First-principles data

Calculations on Cs3NpF6 [C2/m] with HSE06 yield a calculated smallest valence-to-conduction band separation at the same k-point of 2.25 eV.
Calculations on Li6Rh2O7 [P-1] with HSE06 yield a calculated electronic band gap of 1.3 eV.
Calculations on YNi4Zn [Cmmm] with r2SCAN yield an average Bader volume of Y of 14.4 Å3, an average Bader volume of Ni of 13.6 Å3 and an average Bader volume of Zn of 13.5 Å3.
With r2SCAN, we obtain for Mg2TiZn3 [P4/mmm] a DOS at the Fermi level of 0.40 per eV per atom.
Calculations on Bi2MgHfO6 [P21/c] with r2SCAN yield a density-of-states mass of conduction electrons of 0.79 mₑ, an effective density of states in the conduction band at room temperature of 1.8e+19 cm^-3, a spacing of the two lowest CBs of 0.06 eV, a hole eff. mass of 2.1 mₑ, a valence-band density-of-states effective mass of 5.8 mₑ and a hole effective density of states (Nv) at room temperature of 3.5e+20 cm^-3.
Calculations on MgZr2In [I4/mmm] with r2SCAN yield a magnesium electric field gradient (V_zz) of -1.86 ×10²¹ V/m², an EFG asymmetry parameter η at the Mg site of 0.01, an abs(C_Q) for Mg of 8.97 MHz, a position of the highest-frequency peak in the magnesium NQR spectrum of 2.69 MHz, a zirconium electric field gradient (V_zz) of 4.29 ×10²¹ V/m² and an EFG asymmetry parameter η at the Zr site of 0.03.
Calculations on Sr2Ge2Sb [P4/mbm] with r2SCAN+rVV10 yield a colour parameter L* of 80, a colour parameter a* of -8, a CIELAB b* of 8 and a C* (CIELAB color) of 11.
With r2SCAN, we obtain for WFe2Ni2 [C2/m] a tungsten electric field gradient (V_zz) of 4.18 ×10²¹ V/m², an EFG asymmetry parameter η at the W site of 0.02, an iron electric field gradient (V_zz) of 1.60 ×10²¹ V/m², an EFG asymmetry parameter η at the Fe site of 0.43, a nickel electric field gradient (V_zz) of -1.67 ×10²¹ V/m² and an EFG asymmetry parameter η at the Ni site of 0.28.
Calculations on CuNi9O10 [P-1] with r2SCAN+U shifted to the HSE06 gap yield an index of refraction at 46° to the a-axis for a wavelength of 589 nm of 2.18, a refractive index (589 nm, 18° from c) of 2.23 and a refractive index for 589 nm light polarised at an angle of 24° to the b-axis of 2.33.
With r2SCAN, we obtain for La2Rh4PtAs3 [P-4m2] a colour parameter L* of 76, a colour parameter a* of 0.00, a CIELAB b* of 6 and a C* (CIELAB color) of 6.
Calculations on Ti3WB4 [Pm] with r2SCAN yield a tungsten electric field gradient (V_zz) of 6.10 ×10²¹ V/m² and an EFG asymmetry parameter η at the W site of 0.75.
Calculations on Ta2NiSe4S2 [C2/m] with r2SCAN+rVV10 yield a cell volume per atom of 21 Å^3/atom.
With r2SCAN, we obtain for Ca6GaAl [I4/mmm] a dip position in the reflection spectrum of 420 nm and a reflectivity at the dip of 38 %.
With r2SCAN, we obtain for La8Co3Au2 [C2/m] an average Bader volume of La of 30.4 Å3, an average Bader volume of Co of 25.2 Å3 and an average Bader volume of Au of 43.7 Å3.
Calculations on K2BaOsO5 [Immm] with r2SCAN yield a mean-field critical temperature of 459 K, a θ_CW of -435 K, a width of the magnon spectrum of 156 meV and a spin-wave velocity along the fastest direction of 92 km s⁻¹.
With r2SCAN+rVV10, we obtain for C2O2Cl4 [P21/c] an average electron effective mass of 7.20 mₑ.